a learned potential, which relaxed it where DFT didn't gives GeReTe in R-3m a volume after relaxation with a machine-learning potential only of 20.85 A^3/atom, a formation energy of the structure optimised solely with a machine-learnt potential of 0.166 eV atom⁻¹ and an energy above hull after MLIP-only relaxation of 241 meV/atom.
a learned potential, which relaxed it where DFT didn't gives CCeLi8 in P4/nmm, No. 129 a volume after relaxation with a machine-learning potential only of 19.93 A^3/atom, a formation energy of the structure optimised solely with a machine-learnt potential of -0.030 eV atom⁻¹ and an energy above hull after MLIP-only relaxation of 36 meV/atom.
the learned potential PET-MAD, at its own relaxed structure and not DFT's predicts that Mo3Os2Ta2Ti in P-4m2, No. 115 has a volume after relaxation with a machine-learning potential only of 15.73 A^3/atom, a formation energy of the structure optimised solely with a machine-learnt potential of -0.334 eV atom⁻¹ and an energy above hull after MLIP-only relaxation of 70 meV/atom.
the learned potential PET-OMATPES, at its own relaxed structure and not DFT's predicts that MnMo2Si6 in C222, No. 21 has a volume after relaxation with a machine-learning potential only of 12.73 A^3/atom, a formation energy of the structure optimised solely with a machine-learnt potential of -0.314 eV atom⁻¹ and an energy above hull after MLIP-only relaxation of 74 meV/atom.
the learned potential PET-MAD, at its own relaxed structure and not DFT's predicts that Ca3La4N8Ta2 in I4/mmm, No. 139 has a volume after relaxation with a machine-learning potential only of 18.62 A^3/atom, a formation energy of the structure optimised solely with a machine-learnt potential of -1.313 eV atom⁻¹ and an energy above hull after MLIP-only relaxation of 142 meV/atom.
a learned potential, which relaxed it where DFT didn't gives Mn5O10Y3 in C2/m, No. 12 a volume after relaxation with a machine-learning potential only of 11.74 A^3/atom, a formation energy of the structure optimised solely with a machine-learnt potential of -2.815 eV atom⁻¹ and an energy above hull after MLIP-only relaxation of 54 meV/atom.
a learned potential, which relaxed it where DFT didn't gives F12Mn2Zn3 in P312, No. 149 a volume after relaxation with a machine-learning potential only of 11.57 A^3/atom, a formation energy of the structure optimised solely with a machine-learnt potential of -2.590 eV atom⁻¹ and an energy above hull after MLIP-only relaxation of 90 meV/atom.
a learned potential, which relaxed it where DFT didn't predicts that GeScZr in P-62m, No. 189 has a volume after relaxation with a machine-learning potential only of 19.81 A^3/atom, a formation energy of the structure optimised solely with a machine-learnt potential of -0.734 eV atom⁻¹ and an energy above hull after MLIP-only relaxation of 58 meV/atom.
a learned potential, which relaxed it where DFT didn't gives Cu2O5S in Fddd, No. 70 a volume after relaxation with a machine-learning potential only of 10.90 A^3/atom, a formation energy of the structure optimised solely with a machine-learnt potential of -1.165 eV atom⁻¹ and an energy above hull after MLIP-only relaxation of 36 meV/atom.
a learned potential, which relaxed it where DFT didn't predicts that Eu2O12S3 in R32, No. 155 has a volume after relaxation with a machine-learning potential only of 17.81 A^3/atom, a formation energy of the structure optimised solely with a machine-learnt potential of -2.255 eV atom⁻¹ and an energy above hull after MLIP-only relaxation of 52 meV/atom.
a learned potential, which relaxed it where DFT didn't predicts that O3PbV in I2_13, No. 199 has a volume after relaxation with a machine-learning potential only of 13.64 A^3/atom, a formation energy of the structure optimised solely with a machine-learnt potential of -1.788 eV atom⁻¹ and an energy above hull after MLIP-only relaxation of 238 meV/atom.
the learned potential PET-OMATPES, at its own relaxed structure and not DFT's gives Co5K2O9 in P-3m1, No. 164 a volume after relaxation with a machine-learning potential only of 11.86 A^3/atom, a formation energy of the structure optimised solely with a machine-learnt potential of -1.358 eV atom⁻¹ and an energy above hull after MLIP-only relaxation of 43 meV/atom.
a learned potential, which relaxed it where DFT didn't predicts that AuCs5Sn4 in P-1, No. 2 has a volume after relaxation with a machine-learning potential only of 46.76 A^3/atom, a formation energy of the structure optimised solely with a machine-learnt potential of -0.310 eV atom⁻¹ and an energy above hull after MLIP-only relaxation of 38 meV/atom.
the learned potential PET-MAD, at its own relaxed structure and not DFT's gives BaRu2Sb2 in I4/mmm, No. 139 a volume after relaxation with a machine-learning potential only of 24.83 A^3/atom, a formation energy of the structure optimised solely with a machine-learnt potential of -0.532 eV atom⁻¹ and an energy above hull after MLIP-only relaxation of 52 meV/atom.
a learned potential, which relaxed it where DFT didn't predicts that AsPTe3 in P1, No. 1 has a volume after relaxation with a machine-learning potential only of 29.72 A^3/atom, a formation energy of the structure optimised solely with a machine-learnt potential of 0.091 eV atom⁻¹ and an energy above hull after MLIP-only relaxation of 94 meV/atom.
a learned potential, which relaxed it where DFT didn't gives BF6Mn in P2_1, No. 4 a volume after relaxation with a machine-learning potential only of 11.81 A^3/atom, a formation energy of the structure optimised solely with a machine-learnt potential of -2.822 eV atom⁻¹ and an energy above hull after MLIP-only relaxation of 45 meV/atom.
a learned potential, which relaxed it where DFT didn't gives BaRhPdZn3 in P-6m2 a volume after relaxation with a machine-learning potential only of 19.08 A^3/atom, a formation energy of the structure optimised solely with a machine-learnt potential of -0.446 eV atom⁻¹ and an energy above hull after MLIP-only relaxation of 38 meV/atom.
a learned potential, which relaxed it where DFT didn't gives K3CuCl5 in C2/c a volume after relaxation with a machine-learning potential only of 26.14 A^3/atom, a formation energy of the structure optimised solely with a machine-learnt potential of -1.718 eV atom⁻¹ and an energy above hull after MLIP-only relaxation of 46 meV/atom.
the learned potential PET-MAD, at its own relaxed structure and not DFT's gives RbCaRu4SiP3 in I4/mmm a volume after relaxation with a machine-learning potential only of 19.07 A^3/atom, a formation energy of the structure optimised solely with a machine-learnt potential of -0.840 eV atom⁻¹ and an energy above hull after MLIP-only relaxation of -3 meV/atom.
a learned potential, which relaxed it where DFT didn't predicts that AsS2 in P4, No. 75 has a volume after relaxation with a machine-learning potential only of 34.22 A^3/atom, a formation energy of the structure optimised solely with a machine-learnt potential of 0.049 eV atom⁻¹ and an energy above hull after MLIP-only relaxation of 202 meV/atom.
a learned potential, which relaxed it where DFT didn't gives Fe3Hf2N4 in P3m1, No. 156 a volume after relaxation with a machine-learning potential only of 11.56 A^3/atom, a formation energy of the structure optimised solely with a machine-learnt potential of -0.791 eV atom⁻¹ and an energy above hull after MLIP-only relaxation of 152 meV/atom.
a learned potential, which relaxed it where DFT didn't predicts that O6OsRb2Ta in Fm-3m, No. 225 has a volume after relaxation with a machine-learning potential only of 12.53 A^3/atom, a formation energy of the structure optimised solely with a machine-learnt potential of -2.057 eV atom⁻¹ and an energy above hull after MLIP-only relaxation of 34 meV/atom.
a learned potential, which relaxed it where DFT didn't gives BaIn2Mg2N4 in P-3m1, No. 164 a volume after relaxation with a machine-learning potential only of 15.20 A^3/atom, a formation energy of the structure optimised solely with a machine-learnt potential of -0.482 eV atom⁻¹ and an energy above hull after MLIP-only relaxation of 67 meV/atom.
the learned potential PET-OMATPES, at its own relaxed structure and not DFT's gives GdMgPt6 in Fm-3m, No. 225 a volume after relaxation with a machine-learning potential only of 16.44 A^3/atom, a formation energy of the structure optimised solely with a machine-learnt potential of -0.772 eV atom⁻¹ and an energy above hull after MLIP-only relaxation of 52 meV/atom.
the learned potential PET-MAD, at its own relaxed structure and not DFT's predicts that Ir3Sc2Si2 in R-3m, No. 166 has a volume after relaxation with a machine-learning potential only of 17.56 A^3/atom, a formation energy of the structure optimised solely with a machine-learnt potential of -0.673 eV atom⁻¹ and an energy above hull after MLIP-only relaxation of 466 meV/atom.
a learned potential, which relaxed it where DFT didn't gives KAlH4 in C2/c a volume after relaxation with a machine-learning potential only of 14.28 A^3/atom, a formation energy of the structure optimised solely with a machine-learnt potential of -0.258 eV atom⁻¹ and an energy above hull after MLIP-only relaxation of 7 meV/atom.
the learned potential PET-MAD, at its own relaxed structure and not DFT's gives Rb3Pd4Te6 in R-3m a volume after relaxation with a machine-learning potential only of 33.37 A^3/atom, a formation energy of the structure optimised solely with a machine-learnt potential of -0.677 eV atom⁻¹ and an energy above hull after MLIP-only relaxation of 60 meV/atom.
a learned potential, which relaxed it where DFT didn't predicts that Li4Fe2Sc3S9 in P3m1 has a volume after relaxation with a machine-learning potential only of 18.07 A^3/atom, a formation energy of the structure optimised solely with a machine-learnt potential of -1.576 eV atom⁻¹ and an energy above hull after MLIP-only relaxation of 49 meV/atom.
a learned potential, which relaxed it where DFT didn't predicts that As4Br2S5 in P1, No. 1 has a volume after relaxation with a machine-learning potential only of 28.32 A^3/atom, a formation energy of the structure optimised solely with a machine-learnt potential of -0.083 eV atom⁻¹ and an energy above hull after MLIP-only relaxation of 178 meV/atom.
the learned potential PET-MAD, at its own relaxed structure and not DFT's gives LaScO3 in Cmcm a volume after relaxation with a machine-learning potential only of 13.24 A^3/atom, a formation energy of the structure optimised solely with a machine-learnt potential of -3.821 eV atom⁻¹ and an energy above hull after MLIP-only relaxation of 31 meV/atom.
a learned potential, which relaxed it where DFT didn't predicts that Cs2SrAu4 in Pbam has a volume after relaxation with a machine-learning potential only of 36.37 A^3/atom, a formation energy of the structure optimised solely with a machine-learnt potential of -0.159 eV atom⁻¹ and an energy above hull after MLIP-only relaxation of 229 meV/atom.
a learned potential, which relaxed it where DFT didn't predicts that Co2CrO6 in P-31m, No. 162 has a volume after relaxation with a machine-learning potential only of 9.91 A^3/atom, a formation energy of the structure optimised solely with a machine-learnt potential of -1.199 eV atom⁻¹ and an energy above hull after MLIP-only relaxation of 209 meV/atom.